Computed values

monoclinic W2V2S5Te3 (Pm), -0.75% biaxial strain in the (100) plane
functional: r²SCAN+D3(BJ)
cell parameter a: 5.719 Å
cell parameter along the b axis: 3.262 Å
length of lattice vector c: 13.18 Å
theoretical density: 6.846 g cm⁻³
mean nearest-neighbor separation: 2.440 Å
shortest V–neighbor distance in the first coordination shell: 2.304 Å

trigonal SrNiTeO6 (P312)
functional: r2SCAN meta-GGA
ΔHf: -1.70 eV atom⁻¹

tetragonal Nb4TaC5 (I4/m)
functional: DFT-LDA
remark: doubtful: it includes the strain energy of another functional's geometry
ΔHf: -0.63 eV atom⁻¹

orthorhombic Pt2NiZn (Pmmm), no spin
functional: DFT-LDA
DOS within ~0.4 eV of EF: 1.339 states/eV per atom